GFN1-xTB (tight binding) run on Ga4N3P (No. 156), -3% biaxial strain in the (10-10) plane finished: cell volume per atom = 15.0 A^3/atom